Calculated properties

Within r2SCAN+rVV10, NiCu5(11-20) surface (P-3m1, no. 164) (7.5 Å film) is found to have a magnetization M of 0.07 μ_B/atom.

Within HSE12, TiCu2 (P63/mmc, no. 194) is found to have a magnetization M of 0.72 μ_B/atom.

Within DFT (r2SCAN), Hf7CrZn4N4 (Cm, no. 8) is found to have a magnetization M of 0.09 μ_B/atom.

Fe2Co(11-20) surface (P-6m2, no. 187) (6.1 Å film) was studied in DFT-PBEsol (remark: doubtful), where its magnetization M equals 1.60 μ_B/atom.

A (111)-oriented film of CoPt3 (about 11 Å thick, with Ti for the outermost Co) was studied in DFT (r2SCAN), where its magnetization M equals 0.48 μ_B/atom.

Ti2Nb2Mo2CoCu (P-4m2, no. 115) was studied in AM05, where its magnetization M equals 0.03 μ_B/atom.

Within hybrid DFT (HSE06), a (001)-oriented film of Co2Ni (about 10 Å thick ({100} on the underlying cubic axes), with Rh for the outermost Co) is found to have a magnetization M of 1.46 μ_B/atom.

Within HSE12s, CaMnFeGe2 (I-4m2) is found to have a magnetization M of 1.35 μ_B/atom.

Within DFT-PBEsol, zinc blende manganese monoselenide is found to have a magnetization M of 2.44 μ_B/atom.

The (0001) surface of Co (R-3m) (14.7 Å film) was studied in r2SCAN+rVV10, where its magnetization M equals 1.86 μ_B/atom.

Within HSE06+D3(BJ), rhombohedral chromic iodide is found to have a magnetization M of 0.75 μ_B/atom. Experiment gives it a saturation moment per atom of 0.775 μB (BiI3 type).

Y2CoZn(1 1 0) surface (P4/mmm, no. 123) (9.6 Å film) was studied in BLYP, where its magnetization M equals 0.00 μ_B/atom.

WMoVSe6 (Cm, no. 8) was studied in r2SCAN+D3(BJ), where its magnetization M equals 0.11 μ_B/atom.

Within DFT (r2SCAN), HNiOCl(0 1 0) surface (R3m, no. 160) (9.7 Å film) is found to have a magnetization M of 0.50 μ_B/atom.

Within hybrid DFT (HSE06), GdScCu8Ga2 (P-4m2, no. 115) is found to have a magnetization M of 0.58 μ_B/atom.

Within hybrid DFT (HSE06), CsCaMnCl6(1 0 0) surface (C2, no. 5) (3.5 Å film) is found to have a magnetization M of 0.44 μ_B/atom.

Within DFT-PBEsol, NiI3 (P321) is found to have a magnetization M of 0.06 μ_B/atom.

Within rVV10, a sheet of HfVS2Se2 (C2/m) (1 layer) is found to have a magnetization M of 0.18 μ_B/atom.

Within hybrid DFT (HSE06), Mn3BeSe4 (P-43m) (remark: not the ground state) is found to have a magnetization M of 1.88 μ_B/atom.

Within SOGGA11, VCr2Co3Rh2 (C2/m, no. 12) is found to have a magnetization M of 0.05 μ_B/atom.

Within DFT (LDA), a (010)-oriented film of MnFe6Al5 (about 12 Å thick ({110} on the underlying cubic axes), with Sn for the outermost Al) is found to have a magnetization M of 0.53 μ_B/atom.

SrFeO6I(11-20) surface (P312, no. 149) (7.8 Å film) was studied in HISS (remark: not the ground state), where its magnetization M equals 0.41 μ_B/atom.

Cu3NiO4 (Fmmm, no. 69) was studied in DFT (LDA), where its magnetization M equals 0.00 μ_B/atom.

Within BEEF-vdW, Ti4Mn4VFe3Al4 (P-43m) (remark: doubtful) is found to have a magnetization M of 0.77 μ_B/atom.

MgMnRhPt (F-43m, no. 216) was studied in hybrid DFT (HSE06), where its magnetization M equals 1.20 μ_B/atom.

Within DFT-PBEsol, EuAuAs(11-20) surface (P63/mmc, no. 194) (4.4 Å film) is found to have a magnetization M of 2.32 μ_B/atom.

YbVO4 (I41/amd) was studied in MS-PBEl (remark: 4f moments left out), where its magnetization M equals 0.00 μ_B/atom.

A 2D sheet of tolbachite (copper dichloride) (1 layer) was studied in DFT (LDA), where its magnetization M equals 0.00 μ_B/atom.

Within v2-sregTM, a 2D sheet of VPtS4 (C2/m, no. 12) (2 layers) is found to have a magnetization M of 0.17 μ_B/atom.

MnAl2Ga (P42/mnm, no. 136) was studied in DFT (LDA), where its magnetization M equals 0.15 μ_B/atom.

Fe2Pt(0 0 1) surface (I41/amd, no. 141) (22.6 Å film) was studied in EV93, where its magnetization M equals 2.01 μ_B/atom.

CoIn5(1 0 0) surface (I4/mcm, no. 140) (3.5 Å film) was studied in hybrid DFT (HSE06) (remark: doubtful), where its magnetization M equals 0.25 μ_B/atom.